First-principles data

According to r2SCAN, tetragonal Al2Ni4FeTi(112) [#123] (remark: on (112), with the saddle 0.49 eV below the gas) has a barrier to splitting gaseous NH3 in r2SCAN of 0.00 eV. At the r²SCAN+D4 level, trigonal Bi2Pt5Sb4 [#164] shows a density of 12.70 g/cm³, an energy above competing phases of 16 meV/atom and a states at Fermi level of 0.43 per eV per atom. At the r²SCAN, against HSE06's band edges level, P_S in rhombohedral AgLuS2 [#166] shows a defect's acceptor level, above the valence-band top of 1.08 eV, a defect's deepest level, from the nearer band edge of 1.08 eV, a peak energy of the acceptor's emission of 1.49 eV and a defect's classical barrier to capture of 1.36 eV. At the r²SCANh level, neutral V_O in monoclinic Nb3BiAgNa11O16 [#8] (O-rich regime) shows a defect formation energy of 1.88 eV.